First-principles data

transition-state theory on optB88-vdW//r2SCAN+rVV10 run on amorphous HfO2 with 6.7 OH per nm², WCl5 adsorbed, 1.19 nm² cell (remark: not checked against measurements; includes a rearrangement of the surface; one patch of a glass that a learned potential made) finished: molecular desorption activation energy from the local Arrhenius slope at 250 °C = 2.72 eV, log10(k_des/s⁻¹) for molecular desorption at 150 °C = -14.3, log10(k_des/s⁻¹) for molecular desorption at 250 °C = -8.1, log10(k_des/s⁻¹) for molecular desorption at 350 °C = -3.9, log10(k_des/s⁻¹) for molecular desorption at 450 °C = -0.9
PBE0-D3(BJ) run on gas-phase reaction FeCl → Fe + Cl (remark: a ground state's spin is unsure) finished: bond dissociation enthalpy, ΔH_298 = 343.6 kJ/mol, ΔrS(298 K, 1 bar) = 97 J/(mol K)
RPBE on r2SCAN+rVV10 geometries run on a shorted capacitor of tetragonal (P4mm) KNbO3 (001) between Ni-ended NiAl(001) electrodes, 17 cation planes thick, ending in NbO2, CsCl-type NiAl strained to fit the film, abrupt single-domain model (remark: the same calculation in r2SCAN+rVV10 missed its lab check; sensitive to the k-mesh; carriers spilled into the film in r2SCAN+rVV10, so barriers and fields reflect a pinned band edge, not the interface; includes any change in the interface's bonding) finished: ΔφBn on switching P from pointing toward the electrode to pointing away from it = 0.36 eV
transition-state theory on HSE06-D3(BJ)//r2SCAN+rVV10 run on Si(100)-(2×1) with two H per dimer, one on each dimer atom, reaction Si-H* + HfCl4 → Si-Cl* + HfHCl3 at a full inhibitor layer of butylphosphonic acid (bound by BuPO3H2 + H* → PC4H10O3* + H2; 5.1 per nm²), less one molecule per cell,, supercell area 1.18 nm², p_gas = 10 Pa (remark: not checked against measurements; with estimated vibrations) finished: log10 of the net turnover frequency in s⁻¹ at 150 °C, neglecting competing reactions = -9.0, log10 of the net turnover frequency in s⁻¹ at 250 °C, neglecting competing reactions = -6.7, log10 of the net turnover frequency in s⁻¹ at 350 °C, neglecting competing reactions = -5.6